Compound & Symmetry & System & Method & Remark & Mean electron mass [m_e] \\
\hline
trigonal ordered WSe1.25Te0.75 & P3m1 & (0001) plane strained biaxially by -3.6% & DFT (LDA) & - & 0.37 \\
IrHf2NbO8 & Cmm2 & -1.2% uniaxial strain along [100] & DFT (LDA) & doubtful & 0.63 \\
orthorhombic As4 Ba4 Mg1 Zn1 & I222 & - & PBE+D3(BJ) & - & 0.37 \\
tetragonal As1 Ca2 K2 Sb1 & P4mm & - & DFT-PBEsol & - & 0.24 \\